Calculated properties

formula & space group & system & method & remark & result \\
\hline
Y6SiTe3S2 & C2/m, no. 12 & - & rev-vdW-DF2 & - & density of states within about 0.4 eV of the Fermi energy 0.385 states/eV per atom \\
K3ZrNb2O9 & P-3m1, no. 164 & Sb_Nb, 1/6 substitution & HSE06 & - & density of states within about 0.4 eV of the Fermi energy 0.333 states/eV per atom \\
Ca2IrInN & P4/mmm & O substituting for N, 1 in 6 & r²SCAN & - & density of states within about 0.4 eV of the Fermi energy 0.408 states/eV per atom \\
Fe5B2Si & I4/mcm, no. 140 & Al_B, 1/8 substitution & HSE06 & - & density of states within about 0.4 eV of the Fermi energy 0.281 states/eV per atom; spin polarization near the Fermi level -28.72 %; maximum atom-resolved spin moment 2.927 μ_B \\
Hf3ZrRu4 & Pmmm & neutral H interstitial, 32-atom cell & GGA-PBEsol & - & density of states within about 0.4 eV of the Fermi energy 0.369 states/eV per atom \\
La3RhPt2In3 & P31m, no. 157 & Pb_In, 1/9 substitution & GGA-PBEsol & - & density of states within about 0.4 eV of the Fermi energy 0.685 states/eV per atom \\
Ta3W2Mo4 & P-3m1 & Hf substituting for Ta (14-fold site), 1 in 12 & HSE06 & - & density of states within about 0.4 eV of the Fermi energy 0.441 states/eV per atom \\
Mo3RuIrPt & Amm2, no. 38 & neutral Mo_Ir (site 1 of 2), supercell of 36 atoms & r²SCAN & - & density of states within about 0.4 eV of the Fermi energy 0.768 states/eV per atom \\
TaWS2Te2 & P-6m2, no. 187 & - & OFR2 & doubtful: a reported test of magnetic order or of stability may not show what is said of it & density of states within about 0.4 eV of the Fermi energy 0.642 states/eV per atom \\
Co2Al3 & I4/mmm & - & LDA & - & density of states within about 0.4 eV of the Fermi energy 0.458 states/eV per atom; spin polarization near the Fermi level 1.94 %; maximum atom-resolved spin moment 0.568 μ_B \\
Ge3Bi2S6 & Cm & - & GAM & - & density of states within about 0.4 eV of the Fermi energy 0.203 states/eV per atom \\
W3VS4Se4 & Cm, no. 8 & neutral S_Se (site 4 of 4), supercell of 24 atoms & rev-vdW-DF2 & - & density of states within about 0.4 eV of the Fermi energy 0.308 states/eV per atom \\
Ir3WO8 & Immm, no. 71 & - & OFR2 & - & density of states within about 0.4 eV of the Fermi energy 0.439 states/eV per atom \\
NaCl-type ScSe & - & Rh_Sc, 1/16 substitution & HSE06 & - & density of states within about 0.4 eV of the Fermi energy 0.437 states/eV per atom \\
HfAu5 & C2/m & - & HSE06 & - & density of states within about 0.4 eV of the Fermi energy 0.344 states/eV per atom \\
Hf4ZrC4 & I4/m, no. 87 & - & MS-PBEl & - & density of states within about 0.4 eV of the Fermi energy 0.264 states/eV per atom \\
LaCoBC & Cc & - & SCAN & doubtful: the average over energy may be far from the value at the Fermi level itself, and can even change the other way & density of states within about 0.4 eV of the Fermi energy 0.584 states/eV per atom \\
Au2In3Sb & P-4m2, no. 115 & Pb_In (site 3 of 3), 8.33% Pb substitution & LDA & - & density of states within about 0.4 eV of the Fermi energy 0.381 states/eV per atom \\
Ru5Ni6Co & Immm & - & r²SCAN & - & density of states within about 0.4 eV of the Fermi energy 1.186 states/eV per atom; spin polarization near the Fermi level -10.39 %; maximum atom-resolved spin moment 2.107 μ_B \\
Ca2Pt2In3Sn & Cm & Na substituting for Ca (next to 8 In, 3 Pt and 2 Sn), 1 in 8 & r²SCAN+SOC & - & density of states within about 0.4 eV of the Fermi energy 0.349 states/eV per atom \\
MnSe & P63/mmc, no. 194 & (11-20) face, 9.4 Å slab & GGA-PBEsol & not the ground state & density of states within about 0.4 eV of the Fermi energy 0.823 states/eV per atom; spin polarization near the Fermi level -12.69 %; maximum atom-resolved spin moment 3.671 μ_B \\
La8Ru3Pt2 & P-1 & neutral Pt-on-La antisite (site 2 of 4), 26-atom cell & EV93 & - & density of states within about 0.4 eV of the Fermi energy 0.660 states/eV per atom \\
Hf6ReW2Pt3 & Cmmm, no. 65 & - & HSE06 & - & density of states within about 0.4 eV of the Fermi energy 0.471 states/eV per atom; alloy formation enthalpy from the P4/mmm parent compounds Hf2RePt and Hf2WPt 5.047 meV atom⁻¹ \\
Pd3Au3Ag3In4Sn2 & R3, no. 146 & - & HSE06 & - & density of states within about 0.4 eV of the Fermi energy 0.271 states/eV per atom \\